Relaxed structures from a DFT study of W on Au's site at the 1/2⟨110⟩ 60° dislocation in Au (Fm-3m)

They can include metastable forms and reference structures, such as a clean host or a free molecule. Learned potentials proposed many of the starting structures, and made any amorphous part.

The defect in the dipole's cell (Au629W), relaxed in PBEsol with the first 426 atoms held:
630
Lattice="43.9403 0 -0.7218 1.2405 28.2963 0.7132 0 0 8.6613" pbc="T T T"
Au 30.898 0.944 -0.379
Au 36.045 0.956 -0.277
Au 27.482 3.318 -0.309
Au 32.586 3.256 -0.284
Au 22.343 3.484 -0.265
Au 42.462 10.467 -0.264
Au 44.093 12.923 -0.321
Au 37.706 3.279 -0.156
Au 29.203 5.614 -0.243
Au 34.266 5.583 -0.192
Au 24.117 5.735 -0.234
Au 30.933 7.942 -0.177
Au 25.957 8.037 -0.189
Au 40.888 8.031 -0.162
Au 37.557 10.347 -0.157
Au 39.202 12.779 -0.186
Au 40.848 15.215 -0.201
Au 42.473 17.647 -0.219
Au 41.219 1.049 -0.068
Au 39.33 5.637 -0.109
Au 35.922 7.942 -0.146
Au 32.637 10.303 -0.128
Au 27.719 10.375 -0.126
Au 29.42 12.727 -0.066
Au 34.316 12.698 -0.105
Au 35.974 15.122 -0.09
Au 37.597 17.567 -0.061
Au 42.842 3.41 -0.025
Au 31.095 15.093 -0.016
Au 32.749 17.485 0.031
Au 39.181 20.022 -0.03
Au 34.386 19.933 0.081
Au 32.21 22.332 0.143
Au 37.485 22.38 0.122
Au 33.931 24.628 0.185
Au 3.418 10.666 0.269
Au 39.146 24.696 0.317
Au 30.442 26.945 0.264
Au 35.608 26.94 0.29
Au 1.867 8.208 0.388
Au 1.799 15.387 0.369
Au 40.818 26.998 0.543
Au 42.774 22.468 0.58
Au 0.494 5.775 0.713
Au 44.384 24.811 0.692
Au 2.457 1.239 0.805
Au 4.097 3.591 0.917
Au 33.466 0.942 1.093
Au 28.332 0.979 1.065
Au 7.662 1.351 1.085
Au 30.035 3.273 1.136
Au 35.143 3.259 1.212
Au 24.919 3.391 1.15
Au 19.751 3.582 1.217
Au 31.735 5.588 1.218
Au 26.666 5.664 1.198
Au 21.545 5.822 1.233
Au 5.761 5.899 1.224
Au 43.357 8.107 1.224
Au 40.011 10.398 1.245
Au 41.647 12.837 1.196
Au 43.294 15.285 1.17
Au 38.634 0.983 1.28
Au 9.334 3.659 1.262
Au 14.542 3.7 1.284
Au 36.798 5.597 1.295
Au 16.305 5.97 1.303
Au 33.429 7.931 1.283
Au 28.44 7.978 1.257
Au 38.409 7.977 1.301
Au 23.492 8.119 1.263
Au 18.646 8.322 1.307
Au 30.175 10.324 1.317
Au 35.1 10.313 1.308
Au 36.76 12.731 1.304
Au 38.409 15.168 1.304
Au 40.026 17.601 1.315
Au 41.597 20.023 1.274
Au 43.805 1.14 1.448
Au 40.27 3.332 1.357
Au 41.872 5.698 1.374
Au 11.007 5.981 1.366
Au 9.122 8.33 1.445
Au 13.89 8.419 1.369
Au 31.869 12.694 1.362
Au 33.537 15.089 1.395
Au 35.174 17.517 1.433
Au 10.721 10.801 1.496
Au 36.775 19.988 1.486
Au 4.005 22.616 1.545
Au 2.067 27.171 1.468
Au 5.866 10.718 1.619
Au 7.485 13.149 1.627
Au 9.132 15.587 1.625
Au 32.012 19.907 1.557
Au 7.477 20.34 1.625
Au 34.857 22.341 1.558
Au 31.326 24.63 1.641
Au 5.604 24.982 1.56
Au 7.237 27.334 1.633
Au 4.296 8.295 1.67
Au 4.246 15.476 1.737
Au 5.88 17.917 1.686
Au 2.531 20.204 1.712
Au 40.108 22.419 1.679
Au 36.535 24.66 1.654
Au 33.023 26.926 1.703
Au 0.971 10.565 1.813
Au 2.598 13.026 1.765
Au 0.98 17.745 1.847
Au 38.207 26.967 1.826
Au 41.772 24.726 1.986
Au 43.414 27.073 2.108
Au 1.488 3.501 2.22
Au 3.093 5.848 2.314
Au 5.052 1.319 2.366
Au 30.898 0.944 2.508
Au 36.045 0.956 2.61
Au 10.262 1.38 2.627
Au 27.482 3.318 2.578
Au 32.586 3.256 2.603
Au 22.343 3.484 2.622
Au 6.723 3.623 2.591
Au 29.203 5.614 2.644
Au 42.462 10.467 2.623
Au 44.093 12.923 2.566
Au 44.024 20.101 2.555
Au 37.706 3.279 2.731
Au 11.938 3.695 2.737
Au 17.148 3.66 2.698
Au 34.266 5.583 2.695
Au 24.117 5.735 2.653
Au 18.942 5.908 2.709
Au 30.933 7.942 2.711
Au 35.922 7.942 2.741
Au 25.957 8.037 2.698
Au 40.888 8.031 2.725
Au 21.054 8.219 2.725
Au 37.557 10.347 2.73
Au 39.202 12.779 2.701
Au 40.848 15.215 2.687
Au 42.473 17.647 2.668
Au 41.219 1.049 2.819
Au 39.33 5.637 2.779
Au 8.383 5.939 2.796
Au 13.651 5.997 2.784
Au 11.514 8.386 2.846
Au 16.263 8.397 2.781
Au 32.637 10.303 2.759
Au 27.719 10.375 2.761
Au 29.42 12.727 2.821
Au 34.316 12.698 2.782
Au 35.974 15.122 2.797
Au 37.597 17.567 2.826
Au 42.842 3.41 2.863
Au 13.146 10.839 2.897
Au 31.095 15.093 2.871
Au 32.749 17.485 2.918
Au 39.181 20.022 2.857
Au 1.439 22.538 2.922
Au 3.031 24.902 2.941
Au 6.713 8.3 2.967
Au 8.297 10.752 2.992
Au 9.92 13.196 3.019
Au 34.386 19.933 2.969
Au 32.21 22.332 3.03
Au 37.485 22.38 3.009
Au 6.548 22.679 3.028
Au 4.653 27.264 2.984
Au 5.044 13.1 3.134
Au 6.69 15.538 3.118
Au 8.333 17.971 3.086
Au 4.998 20.283 3.091
Au 33.931 24.628 3.072
Au 8.168 25.039 3.072
Au 3.418 10.666 3.156
Au 3.428 17.845 3.199
Au 39.146 24.696 3.204
Au 30.442 26.945 3.151
Au 35.608 26.94 3.177
Au 9.827 27.364 3.191
Au 1.867 8.208 3.275
Au 1.799 15.387 3.256
Au 40.818 26.998 3.43
Au 42.774 22.468 3.467
Au 0.494 5.775 3.6
Au 44.384 24.811 3.579
Au 2.457 1.239 3.692
Au 4.097 3.591 3.804
Au 33.466 0.942 3.98
Au 28.332 0.979 3.952
Au 7.662 1.351 3.972
Au 30.035 3.273 4.023
Au 24.919 3.391 4.037
Au 35.143 3.259 4.099
Au 19.751 3.582 4.104
Au 9.334 3.659 4.149
Au 31.735 5.588 4.105
Au 26.666 5.664 4.085
Au 21.545 5.822 4.12
Au 5.761 5.899 4.111
Au 28.44 7.978 4.144
Au 43.357 8.107 4.111
Au 40.011 10.398 4.132
Au 41.647 12.837 4.083
Au 43.294 15.285 4.057
Au 38.634 0.983 4.167
Au 40.27 3.332 4.244
Au 14.542 3.7 4.171
Au 36.798 5.597 4.182
Au 16.305 5.97 4.191
Au 33.429 7.931 4.17
Au 38.409 7.977 4.188
Au 23.492 8.119 4.15
Au 18.646 8.322 4.194
Au 30.175 10.324 4.204
Au 35.1 10.313 4.195
Au 31.869 12.694 4.249
Au 36.76 12.731 4.191
Au 38.409 15.168 4.191
Au 40.026 17.601 4.202
Au 41.597 20.023 4.161
Au 43.805 1.14 4.335
Au 41.872 5.698 4.261
Au 11.007 5.981 4.253
Au 9.122 8.33 4.332
Au 13.89 8.419 4.257
Au 33.537 15.089 4.282
Au 35.174 17.517 4.32
Au 10.721 10.801 4.383
Au 32.012 19.907 4.444
Au 36.775 19.988 4.373
Au 34.857 22.341 4.445
Au 4.005 22.616 4.433
Au 5.604 24.982 4.447
Au 2.067 27.171 4.355
Au 5.866 10.718 4.506
Au 7.485 13.149 4.514
Au 9.132 15.587 4.512
Au 7.477 20.34 4.512
Au 31.326 24.63 4.528
Au 36.535 24.66 4.541
Au 7.237 27.334 4.52
Au 4.296 8.295 4.557
Au 4.246 15.476 4.624
Au 5.88 17.917 4.573
Au 2.531 20.204 4.599
Au 40.108 22.419 4.566
Au 33.023 26.926 4.59
Au 0.971 10.565 4.7
Au 2.598 13.026 4.652
Au 0.98 17.745 4.734
Au 38.207 26.968 4.713
Au 41.772 24.726 4.873
Au 43.414 27.073 4.996
Au 1.488 3.501 5.107
Au 3.093 5.848 5.201
Au 5.052 1.319 5.253
Au 30.898 0.944 5.395
Au 44.024 20.101 5.442
Au 36.045 0.956 5.497
Au 10.262 1.38 5.514
Au 27.482 3.318 5.465
Au 32.586 3.256 5.49
Au 22.343 3.484 5.51
Au 6.723 3.623 5.478
Au 29.203 5.614 5.531
Au 24.117 5.735 5.54
Au 42.462 10.467 5.51
Au 44.093 12.923 5.453
Au 37.706 3.279 5.618
Au 11.938 3.695 5.624
Au 17.148 3.66 5.586
Au 34.266 5.583 5.582
Au 18.942 5.908 5.596
Au 30.933 7.942 5.598
Au 35.922 7.942 5.628
Au 25.957 8.037 5.586
Au 40.888 8.031 5.612
Au 21.054 8.219 5.612
Au 32.637 10.303 5.647
Au 37.557 10.347 5.617
Au 27.719 10.375 5.648
Au 39.202 12.779 5.588
Au 40.848 15.215 5.574
Au 42.473 17.647 5.555
Au 41.219 1.049 5.706
Au 39.33 5.637 5.666
Au 8.383 5.94 5.683
Au 13.651 5.997 5.671
Au 11.514 8.386 5.733
Au 16.263 8.397 5.668
Au 29.42 12.727 5.709
Au 34.316 12.698 5.669
Au 35.974 15.122 5.685
Au 37.597 17.567 5.713
Au 39.181 20.022 5.744
Au 42.842 3.41 5.75
Au 13.145 10.839 5.784
Au 31.095 15.093 5.758
Au 32.749 17.485 5.805
Au 1.439 22.538 5.809
Au 3.031 24.902 5.828
Au 6.713 8.3 5.855
Au 8.297 10.752 5.879
Au 9.92 13.196 5.906
Au 34.386 19.933 5.856
Au 32.21 22.332 5.917
Au 37.485 22.38 5.896
Au 6.548 22.679 5.916
Au 4.653 27.264 5.871
Au 3.418 10.666 6.043
Au 5.044 13.1 6.021
Au 6.69 15.538 6.005
Au 8.333 17.971 5.973
Au 4.998 20.283 5.978
Au 33.931 24.628 5.959
Au 8.168 25.039 5.959
Au 30.442 26.945 6.038
Au 1.799 15.387 6.143
Au 3.428 17.845 6.086
Au 39.146 24.696 6.091
Au 35.608 26.94 6.064
Au 9.827 27.364 6.078
Au 1.867 8.208 6.162
Au 40.818 26.998 6.317
Au 42.774 22.468 6.354
Au 0.494 5.775 6.487
Au 44.384 24.811 6.466
Au 2.457 1.239 6.579
Au 4.097 3.591 6.692
Au 28.332 0.979 6.839
Au 33.466 0.942 6.867
Au 7.662 1.351 6.859
Au 30.035 3.273 6.91
Au 24.919 3.391 6.925
Au 43.294 15.285 6.944
Au 35.143 3.259 6.987
Au 19.751 3.582 6.991
Au 9.334 3.659 7.037
Au 31.735 5.588 6.992
Au 26.666 5.664 6.973
Au 21.545 5.822 7.007
Au 5.761 5.899 6.998
Au 28.44 7.978 7.031
Au 23.492 8.119 7.038
Au 43.357 8.107 6.999
Au 40.011 10.398 7.019
Au 41.647 12.837 6.971
Au 41.597 20.023 7.048
Au 38.634 0.983 7.053
Au 40.27 3.332 7.131
Au 14.542 3.7 7.058
Au 36.798 5.597 7.069
Au 41.872 5.698 7.149
Au 11.007 5.981 7.14
Au 16.305 5.97 7.078
Au 33.429 7.931 7.057
Au 38.409 7.977 7.075
Au 18.646 8.322 7.081
Au 13.89 8.419 7.144
Au 30.175 10.324 7.091
Au 35.1 10.313 7.083
Au 31.869 12.694 7.136
Au 36.76 12.731 7.079
Au 38.409 15.168 7.079
Au 40.026 17.601 7.09
Au 43.805 1.14 7.223
Au 9.122 8.33 7.219
Au 33.537 15.089 7.17
Au 35.174 17.517 7.208
Au 2.067 27.171 7.242
Au 10.721 10.801 7.27
Au 32.012 19.907 7.332
Au 36.775 19.988 7.26
Au 34.857 22.341 7.333
Au 4.005 22.616 7.32
Au 5.604 24.982 7.334
Au 4.296 8.295 7.444
Au 5.866 10.718 7.393
Au 7.485 13.149 7.402
Au 9.132 15.587 7.399
Au 7.477 20.34 7.399
Au 31.326 24.63 7.415
Au 36.535 24.66 7.429
Au 7.237 27.334 7.407
Au 2.598 13.026 7.539
Au 4.246 15.476 7.511
Au 5.88 17.917 7.461
Au 2.531 20.204 7.486
Au 40.108 22.419 7.454
Au 33.023 26.926 7.478
Au 0.971 10.565 7.586
Au 0.98 17.745 7.621
Au 38.207 26.967 7.601
Au 41.772 24.726 7.76
Au 43.414 27.073 7.883
Au 1.488 3.502 7.994
Au 5.052 1.319 8.14
Au 3.093 5.848 8.088
Au 44.024 20.101 8.33
Au 10.262 1.38 8.401
Au 6.723 3.623 8.365
Au 11.938 3.695 8.511
Au 17.148 3.66 8.472
Au 18.942 5.908 8.483
Au 21.054 8.219 8.499
Au 8.383 5.939 8.569
Au 13.651 5.997 8.558
Au 11.514 8.386 8.62
Au 16.263 8.397 8.555
Au 6.713 8.3 8.741
Au 13.146 10.839 8.671
Au 1.439 22.538 8.695
Au 3.031 24.902 8.715
Au 8.297 10.752 8.766
Au 9.92 13.196 8.793
Au 6.548 22.679 8.802
Au 8.168 25.039 8.846
Au 4.653 27.264 8.757
Au 5.044 13.1 8.908
Au 6.69 15.538 8.892
Au 8.333 17.971 8.86
Au 4.998 20.283 8.865
Au 3.428 17.845 8.973
Au 9.827 27.364 8.965
Au 25.761 1.049 -0.359
Au 20.597 1.245 -0.285
Au 24.539 12.891 -0.034
Au 26.215 15.23 0.036
Au 21.35 15.461 0.077
Au 27.9 17.573 0.1
Au 23.08 17.759 0.143
Au 29.632 19.94 0.146
Au 24.826 20.121 0.204
W 19.927 20.292 0.221
Au 26.921 22.434 0.22
Au 28.717 24.679 0.229
Au 21.713 22.562 0.27
Au 23.507 24.842 0.305
Au 25.267 27.094 0.326
Au 20.109 27.289 0.396
Au 23.18 1.141 1.118
Au 18.012 1.334 1.192
Au 12.849 1.399 1.217
Au 25.275 10.452 1.324
Au 20.418 10.671 1.36
Au 15.574 10.834 1.416
Au 26.976 12.796 1.393
Au 22.107 13.008 1.429
Au 12.358 13.235 1.533
Au 17.241 13.204 1.47
Au 28.652 15.143 1.456
Au 23.785 15.333 1.507
Au 18.918 15.562 1.533
Au 30.322 17.504 1.511
Au 14.025 15.639 1.563
Au 25.484 17.674 1.575
Au 20.617 17.927 1.589
Au 10.79 18.01 1.618
Au 15.723 18.014 1.604
Au 27.242 20.023 1.623
Au 22.358 20.214 1.642
Au 12.462 20.393 1.638
Au 17.484 20.359 1.637
Au 29.554 22.366 1.625
Au 9.08 22.722 1.625
Au 24.318 22.516 1.691
Au 19.222 22.622 1.69
Au 14.137 22.739 1.706
Au 26.113 24.76 1.71
Au 10.732 25.062 1.704
Au 27.855 27.006 1.732
Au 20.949 24.939 1.771
Au 15.841 25.062 1.787
Au 22.684 27.195 1.807
Au 12.408 27.381 1.824
Au 17.546 27.348 1.857
Au 25.762 1.049 2.529
Au 20.597 1.245 2.601
Au 15.43 1.389 2.656
Au 22.842 10.557 2.781
Au 17.998 10.772 2.829
Au 24.539 12.891 2.854
Au 19.677 13.121 2.892
Au 14.798 13.238 2.942
Au 26.217 15.229 2.925
Au 21.351 15.466 2.962
Au 11.576 15.625 3.032
Au 16.469 15.604 2.992
Au 27.899 17.573 2.989
Au 23.048 17.794 3.032
Au 13.255 18.026 3.049
Au 29.636 19.941 3.031
Au 18.159 17.943 3.068
Au 24.824 20.123 3.088
Au 19.931 20.293 3.074
Au 9.963 20.378 3.068
Au 14.97 20.39 3.092
Au 26.924 22.434 3.107
Au 11.613 22.74 3.113
Au 28.719 24.679 3.116
Au 21.781 22.62 3.173
Au 16.685 22.714 3.157
Au 23.534 24.864 3.191
Au 18.401 25.001 3.222
Au 13.289 25.07 3.204
Au 25.273 27.101 3.213
Au 20.108 27.29 3.28
Au 14.979 27.383 3.299
Au 23.182 1.145 4.006
Au 18.013 1.331 4.08
Au 12.849 1.401 4.104
Au 25.274 10.455 4.212
Au 20.419 10.672 4.245
Au 15.572 10.831 4.304
Au 26.977 12.795 4.28
Au 22.108 13.007 4.317
Au 28.654 15.142 4.342
Au 12.356 13.234 4.42
Au 17.239 13.194 4.36
Au 23.78 15.345 4.389
Au 18.921 15.536 4.424
Au 30.324 17.504 4.398
Au 14.021 15.634 4.452
Au 25.471 17.681 4.457
Au 20.612 17.901 4.494
Au 10.793 18.01 4.505
Au 15.704 18.012 4.494
Au 27.25 20.023 4.508
Au 12.456 20.395 4.524
Au 17.462 20.353 4.545
Au 29.558 22.365 4.512
Au 9.081 22.722 4.512
Au 22.384 20.225 4.551
Au 24.343 22.518 4.581
Au 14.152 22.737 4.588
Au 19.226 22.661 4.601
Au 26.122 24.765 4.599
Au 10.731 25.063 4.591
Au 27.859 27.008 4.621
Au 20.95 24.959 4.659
Au 15.849 25.055 4.669
Au 22.688 27.203 4.696
Au 12.407 27.383 4.711
Au 17.542 27.357 4.742
Au 25.762 1.05 5.416
Au 20.597 1.245 5.489
Au 15.431 1.387 5.548
Au 22.842 10.554 5.669
Au 17.997 10.771 5.717
Au 24.538 12.897 5.739
Au 19.678 13.116 5.783
Au 14.798 13.238 5.831
Au 26.217 15.231 5.808
Au 21.349 15.472 5.857
Au 11.576 15.625 5.92
Au 16.47 15.606 5.879
Au 27.899 17.574 5.87
Au 23.047 17.795 5.925
Au 18.161 17.946 5.922
Au 13.254 18.026 5.941
Au 29.637 19.942 5.923
Au 24.823 20.124 5.981
Au 19.928 20.309 6.031
Au 9.963 20.378 5.958
Au 14.968 20.39 5.984
Au 26.925 22.435 5.995
Au 21.784 22.622 6.027
Au 11.614 22.74 5.996
Au 16.685 22.715 6.048
Au 28.72 24.679 6.004
Au 23.535 24.866 6.079
Au 18.399 25.005 6.116
Au 13.29 25.071 6.087
Au 25.273 27.1 6.101
Au 20.108 27.287 6.172
Au 14.977 27.386 6.183
Au 23.18 1.14 6.894
Au 18.013 1.333 6.967
Au 12.848 1.4 6.991
Au 25.274 10.455 7.098
Au 20.419 10.67 7.133
Au 15.573 10.832 7.191
Au 26.976 12.797 7.167
Au 22.107 13.01 7.201
Au 17.241 13.201 7.249
Au 28.653 15.143 7.229
Au 12.357 13.235 7.308
Au 23.785 15.337 7.273
Au 14.026 15.638 7.34
Au 18.918 15.558 7.314
Au 30.322 17.504 7.284
Au 25.484 17.675 7.338
Au 20.614 17.936 7.401
Au 10.79 18.009 7.392
Au 15.724 18.016 7.383
Au 27.242 20.023 7.394
Au 12.463 20.394 7.41
Au 29.555 22.366 7.4
Au 9.081 22.723 7.399
Au 22.359 20.224 7.46
Au 17.481 20.368 7.452
Au 24.32 22.517 7.473
Au 19.219 22.633 7.51
Au 14.14 22.739 7.47
Au 26.114 24.76 7.488
Au 20.949 24.937 7.548
Au 10.733 25.063 7.478
Au 15.84 25.065 7.55
Au 27.856 27.006 7.508
Au 22.683 27.194 7.585
Au 17.546 27.349 7.629
Au 12.408 27.381 7.598
Au 15.432 1.383 8.433
Au 22.842 10.557 8.555
Au 17.998 10.772 8.603
Au 19.677 13.117 8.667
Au 14.799 13.242 8.718
Au 11.577 15.625 8.807
Au 16.481 15.627 8.766
Au 13.253 18.024 8.825
Au 18.2 18.011 8.826
Au 9.967 20.379 8.843
Au 14.962 20.389 8.87
Au 11.612 22.74 8.885
Au 16.639 22.741 8.937
Au 18.396 25.004 9.001
Au 13.29 25.069 8.976
Au 14.977 27.385 9.072
